Task: estimate the DFT (PBEsol) result for off-center B on Ta's site in TaSi2 in P6222 (remark: not checked against measurements; only metastable, as the same atoms are lower as a pair).
Answer: formation energy relative to the most stable B site in the extreme Si-rich limit, where a native defect has zero formation energy 0.60 eV

Task: estimate the HSE06 hybrid DFT result for the point defect Pb_Ga in beta-Ga2O3 in No. 12 (Ga site, CN = 6 (O), d_avg = 2.00 Å, M = 0 μB (q = +1), 1 μB (q = 0)) (remark: one charge is never the lowest (negative U); the host also self-traps holes; such energies were too low in their lab check).
Answer: E_em^vert (h⁺ capture, initial q = 0) 2.17 eV

Q: What does HSE06 on r²SCAN geometries give for a PKA on the W sublattice of WS2 (2H polytype, bonded to 6 S, 150-atom supercell at 0 K, r2SCAN+rVV10 lattice, recoil along [-1 0.73 0.27 -0.02], 55° off a bond direction, passing 0.8 Å from the W atom 3.1 Å ahead, single trajectory at 51.4 eV recoil) (remark: not checked against measurements)?
A: The trajectory maximum of E_pot − E_pot(perfect crystal) is 40.45 eV.

Task: estimate the PBEsol on rescaled r²SCAN geometries result for an unsupported Ø 1.25 nm nanowire with [0001] axial orientation, made of Re in No. 194 (longitudinal transport at 300 K, 37 atoms per period) (remark: not checked against measurements).
Answer: conductance in the ballistic limit 12.1 G₀, conductance per unit cross-section in the ballistic limit 0.775 ×10¹⁵ S/m², ratio of ballistic conductance per cross-sectional area to that of the bulk 0.505 and σ/σ_bulk in the constant relaxation time approximation with τ = τ_bulk 0.280

Q: What does r²SCAN+rVV10 give for polar o-HfO2 co-doped on the cation sublattice with Ba (6.25%) and W (6.25%) (zero pressure, single Hf28Ba2W2O64 SQS realization, uniform (no nucleation or domain walls) switching through the tetragonal phase) (remark: not checked against measurements)?
A: The ΔE_sw (switching barrier) is 25.2 meV per formula unit, the energy of the polarization-reversed state with respect to the starting state, for a fixed dopant arrangement is -15.8 meV per formula unit and the spontaneous polarization P_s (half the switched charge along c) is 49.9 μC cm⁻².

Q: What does LAK on r²SCAN geometries give for the nearest metal to an H on metal at interstitial H (charge -1) in a-InGaO (In:Ga = 1:1) (remark: such values missed their lab check, which had only other elements; a learned potential made the glass; some sites include a lasting rearrangement of the glass; most sites probably have a lower form)?
A: The mean abs(C_Q) of ¹¹⁵In over 12 sites where the atom is In is 274 MHz, the unsigned quadrupolar coupling C_Q of the ¹¹⁵In nucleus, lowest value among 12 sites where the species is In is 175 MHz, the highest absolute value of C_Q(¹¹⁵In) across 12 sites occupied by indium is 439 MHz, the standard deviation (1σ) of the magnitude of the ¹¹⁵In quadrupolar coupling constant C_Q over 12 In sites is 86 MHz, the mean magnitude of the nuclear quadrupole coupling constant C_Q of ¹¹⁵In over the 4 sites bonded to 4 O and 1 H is 228 MHz and the mean magnitude of the nuclear quadrupole coupling constant C_Q of ¹¹⁵In over the 6 sites bonded to 5 O and 1 H is 257 MHz.

Q: What does r2SCAN meta-GGA give for an O atom (bonded to 3 Ga; 2.67 Å from the defect) at an O vacancy (charge 0; the missing O was bonded to 3 Ga; nearest metals Ga at 1.5 Å, Ga at 1.6 Å, Ga at 2.6 Å, Ga at 3.5 Å and Zn at 3.5 Å) in amorphous oxide with a metal composition of In:Ga:Zn = 1:4:1 (remark: not checked against measurements; a learned potential made the glass; with the core hole its sign may differ)?
A: The initial-state O 1s core-level binding energy shift relative to the O average in the defect-free film is -0.05 eV and the initial-state O 1s core-level shift (CLS) from the same atom's binding energy in the pristine structure is -0.04 eV.

Q: What does LAK on r²SCAN geometries give for InGaZnO4 (R3m) with Sb on 4% of the Zn sites (4.9×10²⁰ cm⁻³) (crystal with Ga and Zn in separate layers, periodic array of neutral dopants, at the undoped r2SCAN lattice, site symmetry m, no spin-orbit coupling) (remark: the same calculation in HSE06 missed its lab check)?
A: The c-axis electron conductivity mass of the pristine host under equivalent rigid-band n-type doping is 0.361 m_e and the in-plane (⊥ c) electron optical mass for the rigid-band host at equal carrier concentration is 0.358 m_e.

Q: What does DD-PBE0 on HSE06 geometries give for the point defect Mo_In in bixbyite In2O3 in No. 206 (charge +1, spin 1, on the In site with 6 O at a mean 2.19 Å, about C2 symmetry, nucleus: In with 6 O at 2.13 to 2.26 Å, 3.38 Å from the atom with the most spin, mean of 2 alike) (remark: the isotropic part lacks core polarization)?
A: The isotropic part of the ¹¹⁵In hyperfine interaction is 110 MHz and the b(¹¹⁵In) (A∥ = a + 2b) is 2.22 MHz.

Q: What does r²SCAN+rVV10 give for the etch step (*Ge)GeF3 + HCl(g) → *GeH + GeClF3(g) (HCl breaking the last Ge-Ge back bond; once the site has reacted with 2 F2) on fluorine-passivated Ge(100)-2×1 surface with one fluorine atom on each dimer atom (supercell cross-section 1.28 nm²) (remark: this method missed its lab check on barriers; a better way to the gas may need less; other bonds change too)?
A: The max(E_later − E_earlier) over all pairs of states on the reaction pathway, desorption included is 1.80 eV.

Q: What does HSE06-D3(BJ)//r²SCAN+rVV10 with a CCSD(T) cluster correction give for the etch step (*O)3Si(OH) + H2O(g) + H2O(g) → (*O)2Si(OH)2 + *OH + H2O(g) (H2O breaking the Si-O back bond, with a second H2O as the proton's relay) on low quartz SiO2(10-10) with 7.6 vicinal silanols per square nanometre (supercell cross-section 1.31 nm²) (remark: not checked against measurements)?
A: The E_coads (both molecules before reaction, negative when bound) is -1.20 eV, the energy of reaction for infinitely separated reactants and products is 1.93 eV and the reaction energy from separated reactants to adsorbed products is 1.21 eV.

Task: estimate the rev-vdW-DF2 result for an ordered monolayer of the carboxylic acid C7H6O2 (R-COOH → RCOO* + ½ H2, R = phenyl) on pristine Ta-terminated θ-TaN (0001) surface (surface density 4.48 molecules per nm², 2 in each cell) (remark: a carboxylate has bent over, and binds through its carbon too; a packing with broken molecules is lower, so the layer may not last).
Answer: average number of molecule–surface bonds 8 per molecule, average C–Ta bond length (molecule–surface) 2.41 angstrom and average O–Ta bond length (molecule–surface) 2.29 angstrom

Task: estimate the HSE06 hybrid DFT result for the Ga_Al–Va_O complex in corundum (Al2O3) (most stable geometry for each charge state) (remark: not checked against measurements).
Answer: relaxation volume for q = +2, E_F at the VBM 6.4 Å³, Ω_rel for q = +2 with E_F at the conduction-band minimum 22.9 Å³, slope of defect formation energy vs. (001) biaxial tensile strain, charge state +2, Fermi level at VBM -12 meV/%, minimum ∂E_form/∂ε over orientations, uniaxial tension along [100] with lateral relaxation, charge state +2, Fermi level at E_v -13 meV/% and maximum strain derivative of the defect formation energy over orientations, uniaxial tension along [100], charge state +2, Fermi level at the VBM 2 meV/%

Q: What does PBEsol ΔSCF on HSE06 geometries give for an O atom (bonded to 1 Si at 1.61 Å, 1 Hf at 2.17 Å and 1 Zr at 2.35 Å; 4.1 Å from the defect's centre; 0.1 Å into the amorphous SiO2 from the interface) at an O vacancy (charge +2; 3.0 Å into the orthorhombic Hf0.5Zr0.5O2 from the interface) in a stack of orthorhombic Hf0.5Zr0.5O2(100) on amorphous SiO2 (remark: atoms' shifts narrowly missed their lab check; one small model of the interface; the alloy is an ordered stand-in)?
A: The O 1s CLS vs. the same atom with the defect absent is 1.23 eV, the initial-state contribution to the O 1s core-level shift relative to the same atom without the defect is 1.35 eV and the ΔE_B^final(O 1s), screening term only, vs. the same atom without the defect is -0.12 eV.

Q: What does HSE06 at r²SCAN's lattice give for the Ti_Mg–H_i complex in rocksalt MgO (charge state -1, C_3v symmetry)?
A: The H-Ti bond distance at the defect site is 1.689 angstrom.

Q: What does LC-ωPBE-D3(BJ)/SMD//B3LYP-D4 with no outer waters give for the aqueous conversion of [Fe(CH2N5)(OH)(H2O)4] (octahedral, quintet, ligand bound by 1 ring N) to [Fe(CH2N5)(OH)(H2O)3] (trigonal bipyramidal, quintet, ligand bound by 1 ring N) (balanced by liquid water; ligand, in any protonation state: 5-aminotetrazolate) (remark: not checked against measurements)?
A: The ΔG° at 25 °C is -13.4 kJ mol⁻¹.